RPBE ΔSCF on r2SCAN+rVV10 geometries run on clean TiN(100), O atom (in C3H5O2; bonded to C, and to Ti of the surface; one of 2 alike) of reacted EtCOOH (split into C3H5O2 (on Ti) and H (on Ti)), surface coverage 0.86 nm⁻² (remark: not checked against measurements; other products may be lower) finished: core-level O 1s binding-energy shift (relative to O bonded to C in gaseous EtCOOH, after adding the adsorbate-free surface's work function) = -3.45 eV
HSE06 ΔSCF run on amorphous Al₂O₃ on the (001) surface of bixbyite In₂O₃, O atom (bonded to 4 In at 2.12 to 2.22 Å; 7.4 Å into the bixbyite In2O3 from the interface) in a stack (remark: atoms' shifts narrowly missed their lab check; one small model of the interface) finished: core-level O 1s binding-energy shift (relative to the mean line inside the bixbyite In2O3) = 0.04 eV
r2SCAN ΔSCF run on reduced-density amorphous InGaZnO₄ (ρ = 5.53 g cm⁻³), O atom (neighbours Ga at 1.90 Å (which has 4 O), Ga at 1.95 Å (4 O), Zn at 2.09 Å (4 O), In at 2.31 Å (4 O); 2.86 Å from the defect) at an O vacancy (charge +2; the missing O was bonded to 1 In and 2 Ga; nearest metals In at 2.1 Å, Ga at 2.6 Å, Ga at 2.6 Å, In at 3.3 Å and Zn at 3.4 Å) (remark: not checked against measurements; a learned potential made the glass; without the cell's charged background, about 0.2 eV higher per unit of positive charge) finished: XPS chemical shift ΔE_b of the O 1s level relative to its mean in the defect-free film = 1.42 eV
r2SCAN ΔSCF run on amorphous phase of In-Ga-Zn-O with 1:1:4 cation stoichiometry, O atom (neighbours Zn at 1.89 Å (which has 4 O), Zn at 1.92 Å (4 O), Zn at 1.94 Å (4 O); 2.44 Å from the defect) at interstitial H (charge -1; as H on metal; nearest metals Zn at 1.7 Å, Zn at 1.8 Å, Zn at 2.4 Å, Zn at 2.6 Å and Zn at 2.6 Å) (remark: not checked against measurements; a learned potential made the glass; usually not the lowest form at this charge; without the cell's charged background, about 0.2 eV higher per unit of positive charge) finished: XPS chemical shift ΔE_b of the O 1s level relative to its mean in the defect-free film = -0.71 eV
PBEsol ΔSCF on r2SCAN geometries run on orthorhombic Hf₀.₅Zr₀.₅O₂ sandwiched between W(001) electrodes with 6.0 additional O atoms/nm², O atom (bonded to 2 Zr at 2.02 to 2.04 Å and 1 W at 2.17 Å; 2.7 Å from the defect's centre; 2.1 Å into the orthorhombic Hf0.5Zr0.5O2 from the electrode's outer plane that the polarization points towards) at Cl on O's site (1.5 Å into the orthorhombic Hf0.5Zr0.5O2 from the electrode's outer plane that the polarization points towards) in a stack (remark: atoms' shifts narrowly missed their lab check; one small model of the interface; the stack has a lower, rebuilt form; includes a wider rearrangement of the stack) finished: O 1s BE shift vs. the same atom without the defect = 0.35 eV, O 1s binding-energy shift excluding final-state screening, vs. the same atom with no defect = 0.20 eV, final-state (screening) contribution to the O 1s binding energy shift relative to the same atom in the defect-free structure = 0.15 eV
HSE06 ΔSCF run on compressively strained SiO₂/Si(001) (1.5% biaxial), O atom (bonded to 2 Si at 1.63 to 1.65 Å with an angle of 132°; 3.3 Å from the defect's centre; 1.8 Å into the amorphous SiO2 from the interface) at an O vacancy (charge 0; 0.4 Å into the Si from the interface) in a stack (remark: atoms' shifts narrowly missed their lab check; one small model of the interface) finished: O 1s BE shift vs. the same atom without the defect = 0.04 eV
PBEsol ΔSCF on r2SCAN geometries run on monoclinic HfO2 in P21/c, F on O's site next to a vacancy of O, charge -1, on the O site with 4 Hf at 2.14 to 2.25 Å and the O site with 3 Hf at 2.04 to 2.14 Å, atom: O with 3 Hf at 2.04 to 2.13 Å, 3.5 Å from the defect (remark: such values missed their lab check) finished: ΔE_B(O 1s) relative to the same site in the perfect lattice = -0.48 eV, O 1s BE shift referenced to the mean over O sites in the pristine host = -0.72 eV
PBEsol ΔSCF on r2SCAN geometries run on monoclinic HfO₂(010) film with W(110) top and bottom electrodes and 5.6 × 10¹⁴ cm⁻² of extra oxygen, O atom (bonded to 1 Al at 1.89 Å, 1 W at 2.01 Å and 1 Hf at 2.09 Å; bonded to the added Al; 2.0 Å into the monoclinic HfO2(010) from the electrode's outer plane) at Al on Hf's site (3.0 Å into the monoclinic HfO2(010) from the electrode's outer plane) in a stack (remark: atoms' shifts narrowly missed their lab check; one small model of the interface; the shift's zero is unsure by a few tenths of an eV) finished: ΔE_B(O 1s) with respect to the mean E_B 3 to 5.5 Å from the metal in monoclinic HfO₂(010) without the defect = -0.83 eV, O 1s binding energy shift due to initial-state effects, taking as reference the mean line 3 to 5.5 Å from the metal in the defect-free monoclinic HfO₂(010) film = -0.49 eV, O 1s ΔBE, final-state part (ref. mean line 3–5.5 Å from the metal in defect-free m-HfO₂(010)) = -0.34 eV
r2SCAN ΔSCF on HSE06 geometries run on Si(001)/SiO₂/Hf₀.₅Zr₀.₅O₂ stack, O atom (bonded to 1 Si at 1.64 Å and 1 Hf at 1.96 Å with an angle of 127°; 2.0 Å into the amorphous SiO2 from the SiO2/Hf0.5Zr0.5O2 interface nearest the channel's upper face) in a stack (remark: atoms' shifts narrowly missed their lab check; one small model of the interface; a final state kept from drawing electrons into an empty level) finished: O 1s core-level shift relative to the mean binding energy inside the amorphous SiO₂ on the channel's top face = -0.77 eV
r2SCAN ΔSCF run on In-Zn-O in the amorphous phase (In:Zn at. ratio 1:3), O atom (of a hydroxyl; neighbours Zn at 2.12 Å (which has 5 O), Zn at 2.14 Å (4 O), In at 2.25 Å (5 O); H at 0.972 Å; 0.97 Å from the defect) at an O vacancy holding two H (charge +2; as one H on metal and a hydroxyl; the missing O was bonded to 1 In and 3 Zn; nearest metals Zn at 2.0 Å, Zn at 2.3 Å, Zn at 2.4 Å, In at 2.4 Å and Zn at 3.2 Å) (remark: a learned potential made the glass; without the cell's charged background, about 0.2 eV higher per unit of positive charge) finished: XPS chemical shift ΔE_b of the O 1s level relative to its mean in the defect-free film = 1.57 eV
HSE06 ΔSCF on r2SCAN geometries run on amorphous-phase Ga₂O₃, O atom (neighbours Ga at 1.87 Å (which has 3 O), Ga at 1.87 Å (4 O), Ga at 1.94 Å (5 O); 2.42 Å from the defect) at an O vacancy (charge 0; the missing O was bonded to 3 Ga; nearest metals Ga at 1.3 Å, Ga at 1.7 Å, Ga at 3.0 Å, Ga at 3.2 Å and Ga at 3.3 Å) (remark: not checked against measurements; a learned potential made the glass; includes a lasting rearrangement of the glass) finished: XPS chemical shift ΔE_b of the O 1s level relative to its mean in the defect-free film = 0.50 eV
PBEsol ΔSCF on r2SCAN geometries run on cubic In₂O₃, O–O complex (Oᵢ–Oᵢ), charge 0, atom: O with 1 O at 1.49 Å and 2 In at 2.09 to 2.18 Å, part of the defect (remark: such values missed their lab check) finished: ΔBE(O 1s) vs. defect-free bulk = 1.51 eV
HSE06 ΔSCF on r2SCAN geometries run on Ga-Zn-O in the amorphous phase (Ga:Zn at. ratio 5:1), O atom (of a hydroxyl; neighbours Ga at 1.85 Å (which has 4 O), Zn at 2.01 Å (5 O); H at 0.966 Å; 0.97 Å from the defect) at interstitial H (charge +1; as a hydroxyl; nearest metals Ga at 2.5 Å, Zn at 2.6 Å, Ga at 2.8 Å, Ga at 3.4 Å and Zn at 3.5 Å) (remark: a learned potential made the glass; includes a lasting rearrangement of the glass; without the cell's charged background, about 0.2 eV higher per unit of positive charge) finished: XPS chemical shift ΔE_b of the O 1s level relative to its mean in the defect-free film = 1.29 eV
PBEsol ΔSCF on HSE06 geometries run on amorphous In₂O₃ with an amorphous HfO₂ overlayer, O atom (bonded to 3 In at 2.03 to 2.10 Å; 1.6 Å into the amorphous In2O3 from the interface) in a stack (remark: atoms' shifts narrowly missed their lab check; one small model of the interface) finished: O 1s binding energy shift relative to the average inside the amorphous In₂O₃ = -0.47 eV, O 1s BE shift due to initial-state effects, relative to the average BE inside the a-In₂O₃ layer = -0.58 eV, core-hole screening contribution to the O 1s shift with respect to the average line in the interior of the amorphous In₂O₃ = 0.11 eV
PBEsol ΔSCF on HSE06 geometries run on Si(001)/SiO₂/HfO₂ stack, O atom (bonded to 2 Si at 1.62 to 1.64 Å with an angle of 177°; 2.6 Å from the defect's centre; 0.2 Å into the Si from the Si/SiO2 interface at the channel's lower face) at an O vacancy (charge 0; 0.9 Å into the amorphous SiO2 from the Si/SiO2 interface at the channel's lower face) in a stack (remark: atoms' shifts narrowly missed their lab check; one small model of the interface; includes this model's interface dipole) finished: O 1s core-level shift relative to the mean binding energy inside the defect-free amorphous SiO₂ on the channel's upper face = -1.25 eV, initial-state part of the O 1s shift (relative to the mean line inside the amorphous SiO2 on the channel's upper face without the defect) = -0.18 eV, final-state (screening) part of the O 1s shift (relative to the mean line inside the amorphous SiO2 on the channel's upper face without the defect) = -1.07 eV
r2SCAN ΔSCF on r2SCAN+rVV10 geometries run on (0001) face of wurtzite-structure ZnO after hydroxylation, carrying 5.6 OH bridges per nm², surface O atom (bonded to H and 3 Zn; level with the surface's top heavy atom; one of 6 alike) (remark: the slab has an unscreened polarization field; the slab's own field lowers the top's lines by roughly 0.2 eV against the substrate's) finished: O 1s binding energy shift relative to the substrate peak = 1.36 eV, O 1s initial-state shift vs. the substrate line = 0.35 eV
PBEsol ΔSCF on r2SCAN+rVV10 geometries run on clean RuAl(110), O atom (bonded to C, and to Ru of the surface; one of 3 alike) of intact adsorbed tricarbonyl(1,3-cyclohexadiene)ruthenium, surface coverage 1.00 nm⁻² (remark: not checked against measurements) finished: core-level O 1s binding-energy shift (relative to O bonded to C in gaseous Ru(chd)(CO)3, after adding the adsorbate-free surface's work function) = -3.29 eV
r2SCAN ΔSCF on HSE06 geometries run on Al2O3 on cation-terminated In0.5Ga0.5As(001), O atom (bonded to 4 Al at 1.88 to 1.97 Å; 2.6 Å into the amorphous Al2O3 from the interface) in a stack (remark: atoms' shifts narrowly missed their lab check; one small model of the interface; the alloy is an ordered stand-in) finished: O 1s binding energy shift relative to the average inside the amorphous Al₂O₃ = -0.32 eV
HSE06 ΔSCF on r2SCAN geometries run on In-Ga-O in the amorphous phase (In:Ga at. ratio 2:1), O atom (neighbours Ga at 1.91 Å (which has 4 O), In at 2.11 Å (5 O), In at 2.17 Å (6 O), Ga at 2.19 Å (5 O)), quenched sample no. 1, free of defects (remark: not checked against measurements; a learned potential made the glass) finished: XPS chemical shift ΔE_b of the O 1s level relative to its mean in the defect-free film = 0.21 eV
HSE06 ΔSCF on r2SCAN geometries run on amorphous phase of In-Ga-Zn-O with 2:1:1 cation stoichiometry, O atom (neighbours Ga at 1.89 Å (which has 4 O), In at 2.11 Å (6 O), Zn at 2.14 Å (4 O), In at 2.25 Å (6 O); 3.95 Å from the defect) at an O vacancy (charge +2; the missing O was bonded to 2 In, 1 Ga and 1 Zn; nearest metals Zn at 2.2 Å, Ga at 2.4 Å, In at 2.4 Å, In at 2.6 Å and Zn at 3.5 Å) (remark: not checked against measurements; a learned potential made the glass; without the cell's charged background, about 0.2 eV higher per unit of positive charge) finished: XPS chemical shift ΔE_b of the O 1s level relative to its mean in the defect-free film = 0.44 eV
HSE06 ΔSCF on r2SCAN+rVV10 geometries run on α-cristobalite SiO₂ (101) with silanol number α_OH = 4.9 nm⁻² (single silanols), O atom (in a molecule with no bond to the surface; bonded to H and O; accepting an H bond from O, donating an H bond to O) of intact adsorbed H2O2, surface coverage 0.61 nm⁻² (remark: not checked against measurements; less sure, as electrons probably drifted into a level that the hole pulls down) finished: O 1s CLS vs. gaseous H₂O₂ (O site bonded to H and O) = -0.48 eV
LAK ΔSCF on r2SCAN geometries run on In-Ga-O in the amorphous phase (In:Ga at. ratio 3:1), O atom (neighbours Ga at 1.84 Å (which has 3 O), Ga at 1.95 Å (4 O), In at 2.20 Å (6 O); 2.4 Å from the defect) at an O vacancy holding one H (charge +1; as H on metal; the missing O was bonded to 1 In and 2 Ga; nearest metals Ga at 1.8 Å, Ga at 2.2 Å, In at 2.3 Å, In at 3.2 Å and Ga at 3.2 Å) (remark: not checked against measurements; a learned potential made the glass; without the cell's charged background, about 0.2 eV higher per unit of positive charge) finished: XPS chemical shift ΔE_b of the O 1s level relative to its mean in the defect-free film = 0.61 eV
HSE06 ΔSCF on r2SCAN geometries run on amorphous phase of In-Ga-Zn-O with 4:1:1 cation stoichiometry, O atom (of a hydroxyl; neighbours In at 2.18 Å (which has 6 O), In at 2.18 Å (6 O), In at 2.27 Å (6 O); H at 0.980 Å; 0.98 Å from the defect) at interstitial H (charge -1; as a hydroxyl; nearest metals Zn at 2.3 Å, In at 2.5 Å, In at 2.6 Å, In at 2.6 Å and In at 2.8 Å) (remark: a learned potential made the glass; it may ionize in a larger cell; metals trap two of the electrons, and in HSE06 such forms are almost never as stable as charge +1; without the cell's charged background, about 0.2 eV higher per unit of positive charge) finished: XPS chemical shift ΔE_b of the O 1s level relative to its mean in the defect-free film = 1.49 eV
HSE06 ΔSCF on r2SCAN geometries run on amorphous phase of In-Ga-Zn-O with 4:2:3 cation stoichiometry, O atom (neighbours Ga at 1.93 Å (which has 5 O), Zn at 1.93 Å (4 O), In at 2.13 Å (5 O); 3.11 Å from the defect) at an O vacancy holding two H (charge 0; as two H on metals; the missing O was bonded to 4 In; nearest metals In at 2.1 Å, In at 2.2 Å, In at 2.6 Å, In at 2.6 Å and In at 3.3 Å) (remark: not checked against measurements; a learned potential made the glass) finished: XPS chemical shift ΔE_b of the O 1s level relative to its mean in the defect-free film = -0.73 eV
r2SCAN ΔSCF run on amorphous HfO₂ film with TiN(001) top and bottom electrodes and 5.2 × 10¹⁴ cm⁻² of extra oxygen, O atom (bonded to 1 H at 0.97 Å, 1 Ti at 2.00 Å and 1 Hf at 2.39 Å; bonded to the added H; 2.1 Å into the amorphous HfO2 from the electrode's outer plane) at interstitial H (2.4 Å into the amorphous HfO2 from the electrode's outer plane) in a stack (remark: atoms' shifts narrowly missed their lab check; one small model of the interface; the stack has a lower, rebuilt form) finished: O 1s BE shift vs. the same atom without the defect = 1.75 eV
r2SCAN ΔSCF on HSE06 geometries run on Si(001)/SiO₂/Al₂O₃ stack, O atom (bonded to 2 Si at 1.61 to 1.65 Å with an angle of 138°; 3.4 Å from the defect's centre; 0.8 Å into the amorphous SiO2 from the Si/SiO2 interface at the channel's lower face) at a Si dangling bond (backed by three Si) (charge 0; spin moment 1 μB; 0.7 Å into the Si from the Si/SiO2 interface at the channel's lower face) in a stack (remark: atoms' shifts narrowly missed their lab check; one small model of the interface; the mean of any spin-split line) finished: O 1s core-level shift relative to the mean binding energy inside the defect-free amorphous SiO₂ on the channel's upper face = -1.07 eV
LAK ΔSCF on r2SCAN geometries run on amorphous phase of In-Ga-Zn-O with 3:1:1 cation stoichiometry, O atom (neighbours Zn at 1.95 Å (which has 4 O), Zn at 1.96 Å (4 O), Zn at 1.97 Å (4 O), In at 2.11 Å (6 O); 2.91 Å from the defect) at an O vacancy holding one H (charge +1; as H on metal; the missing O was bonded to 2 In and 2 Zn; nearest metals Zn at 1.8 Å, In at 2.2 Å, Zn at 2.6 Å, In at 3.1 Å and Ga at 3.1 Å) (remark: not checked against measurements; a learned potential made the glass; without the cell's charged background, about 0.2 eV higher per unit of positive charge) finished: XPS chemical shift ΔE_b of the O 1s level relative to its mean in the defect-free film = 0.12 eV
r2SCAN ΔSCF run on hafnium zirconium oxide (HfZrO₄) in Pc, Si–vacancy complex (Si_{Hf}–V_{O}), polar orthorhombic phase, Hf and Zr in alternate (001) planes, charge -2, on the O site with 2 Hf at 2.04 to 2.13 Å and 1 Zr at 2.17 Å, atom: O with 1 Si at 1.74 Å, 1 Hf at 2.08 Å and 1 Zr at 2.37 Å, 1.7 Å from the defect (remark: such values missed their lab check) finished: ΔE_B(O 1s) relative to the same site in the perfect lattice = 0.32 eV, O 1s BE shift referenced to the mean over O sites in the pristine host = 0.10 eV, O 1s initial-state CLS vs. the equivalent site in defect-free bulk = 0.35 eV, screening contribution to the O 1s binding-energy shift with respect to the corresponding site in the pristine crystal = -0.03 eV
LAK ΔSCF on r2SCAN geometries run on amorphous phase of In-Ga-Zn-O with 1:1:2 cation stoichiometry, O atom (neighbours Zn at 1.94 Å (which has 4 O), Zn at 2.10 Å (5 O), In at 2.18 Å (5 O), In at 2.30 Å (6 O)), quenched sample no. 3, free of defects (remark: not checked against measurements; a learned potential made the glass) finished: XPS chemical shift ΔE_b of the O 1s level relative to its mean in the defect-free film = -0.13 eV
r2SCAN ΔSCF on r2SCAN+rVV10 geometries run on hydroxylated anatase TiO₂(001) surface (4.7 terminal OH/nm²), O atom (bonded to H and C, and to Ti of the surface) of intact adsorbed iPrOH, surface coverage 0.78 nm⁻² (remark: not checked against measurements; the real surface's full reconstruction is left out) finished: core-level O 1s binding-energy shift (relative to O bonded to H and C in gaseous iPrOH) = 0.32 eV, initial-state part of the O 1s shift (relative to O bonded to H and C in gaseous iPrOH) = 2.25 eV, final-state (screening) part of the O 1s shift (relative to O bonded to H and C in gaseous iPrOH) = -1.93 eV
HSE06 ΔSCF on r2SCAN geometries run on amorphous phase of In-Ga-Zn-O with 1:2:1 cation stoichiometry, O atom (neighbours Ga at 1.87 Å (which has 4 O), In at 2.11 Å (5 O), In at 2.22 Å (6 O), In at 2.58 Å (4 O); 2.07 Å from the defect) at an O vacancy (charge 0; the missing O was bonded to 3 In and 1 Ga; nearest metals In at 1.3 Å, Ga at 2.0 Å, In at 2.4 Å, In at 2.5 Å and Zn at 3.1 Å) (remark: not checked against measurements; a learned potential made the glass) finished: XPS chemical shift ΔE_b of the O 1s level relative to its mean in the defect-free film = 0.26 eV
RPBE ΔSCF on r2SCAN+rVV10 geometries run on Mo(110) with one threefold-site O atom per two top-layer Mo atoms (2×1 periodicity), O atom (in CHO2; bonded to C, and to Mo of the surface; accepting an H bond from O) of reacted HCOOH (split into CHO2 (on Mo) and H (on O)), surface coverage 0.89 nm⁻² (remark: not checked against measurements; other products may be lower) finished: BE(O 1s) + Φ(adsorbate-free surface) − BE(O 1s, O bonded to C in HCOOH gas) = -1.86 eV